Calculated properties

Crystal, Case, Method, Remark, Result
"aqueous reaction in which HO2⁻, keeping its O-O bond, cleaves the Ta-N bond of TaO(OH)2-NHTaO(OH)2, modelling the oxidized surface of a nitride of Ta", "3 additional explicit H₂O, etchant at 1 mol L⁻¹, path starting with binding of the new group at the metal center", r²SCAN-D4/SMD//B3LYP-D4, "this method missed its lab check; includes the metal's uptake of water; the metal may hold too few waters; forms with a further bridge, which can be much lower, were left out", "relative Gibbs energy of TS4 (Ta-N bond breaking, 25 °C, separated reactants set to zero) -147.4 kJ/mol; relative free energy of the product complex (PC) at 25 °C, with the sum of the isolated reactants set to zero -211.9 kJ/mol"
the aqueous cleavage of the Si-N bond of Si(NH2)2(OH)-NHSiH3 (a cluster model of silicon nitride) by H3PO4, "4 further explicit waters, etchant at 1 mol/L, associative path", PBE0-D3(BJ)/SMD//B3LYP-D4, "this method missed its lab check; in ωB97M-V/SMD it lies below a neighboring minimum, so is no barrier from that side", "ΔG_TS4 relative to the sum of the isolated reactants (H transfer, T = 25 °C) -45.5 kJ/mol"
the aqueous cleavage of the Si-N bond of SiF3-NHSi(OH)3 (a cluster model of silicon nitride) by H3PO4, "3 further explicit waters, etchant at 1 mol/L, associative path", ωB97M-V/SMD//B3LYP-D4, this method missed its lab check, "ΔG_TS4 relative to the sum of the isolated reactants (H transfer, T = 25 °C) -19.8 kJ/mol; ΔG of adduct intermediate IM4 with respect to the separate reactants at 25 °C -20.3 kJ/mol; free energy of TS5 (Si-N bond breaking) at 25 °C with respect to the separated reactants 4.5 kJ/mol; relative free energy of the product complex (PC) at 25 °C, with the sum of the isolated reactants set to zero -40.8 kJ/mol"
the aqueous cleavage of the Si-Si bond of SiH3-SiH3 (a cluster model of silicon) by F⁻, "6 further explicit waters, etchant at 1 mol/L, associative path", LC-ωPBE-D3(BJ)/SMD//B3LYP-D4, "this method missed its lab check; in ωB97M-V/SMD it lies below a neighboring minimum, so is no barrier from that side", "ΔG_TS4 relative to the sum of the isolated reactants (H transfer, T = 25 °C) 90.6 kJ/mol"
the aqueous cleavage of the Si-N bond of Si(NHSiH3)2F-NHSiH3 (a cluster model of silicon nitride) by HF with H3PO4, "3 further explicit waters, etchant at 1 mol/L, its parts already together, associative path", r²SCAN-D4/SMD//B3LYP-D4, "this method missed its lab check; in ωB97M-V/SMD it lies below a neighboring minimum, so is no barrier from that side", Gibbs free energy of the fourth transition state (2 H transfers) relative to the separated reactants at 25 °C -27.5 kJ/mol
reaction of the HF2⁻ anion with SiH2(GeH3)–GeH3 (model compound for SiGe) that cleaves the Si–Ge linkage in water, "associative pathway, 4 additional explicit waters, etchant concentration 1 mol/L", LC-ωPBE-D3(BJ)/SMD//B3LYP-D4, "this method missed its lab check; in ωB97M-V/SMD it lies below a neighboring minimum, so is no barrier from that side", "ΔG_TS4 relative to the sum of the isolated reactants (H transfer, T = 25 °C) 78.7 kJ/mol"
Si–N bond cleavage by H3PO4 together with H3O⁺ in the silicon nitride cluster model Si(NH2)2(OH)-NH2 in aqueous solution, "explicit solvation by 3 extra waters, 1 molar etchant in preassociated form, associative channel", LC-ωPBE-D3(BJ)/SMD//B3LYP-D4, "this method missed its lab check; in ωB97M-V/SMD it lies below a neighboring minimum, so is no barrier from that side", "ΔG_TS4 relative to the sum of the isolated reactants (H transfer, T = 25 °C) -140.0 kJ/mol"
Br2-induced oxidation in water of the Cd–Te linkage in a Cd(OH)(H2O)2–TeH cluster representing CdTe, "stepwise oxidation mechanism, 3 additional explicit waters, etchant concentration 1 mol/L", LC-ωPBE-D3(BJ)/SMD//B3LYP-D4, "this method missed its lab check; in ωB97M-V/SMD it lies below a neighboring minimum, so is no barrier from that side; the vibrations don't confirm a saddle; a structure keeps a stray imaginary mode; includes the metal's uptake of water; the metal may hold too few waters", "Gibbs energy of the fourth transition state relative to the separated reactants (Cd-Br forms and Cd-Te breaks, 25 °C) -161.4 kJ/mol"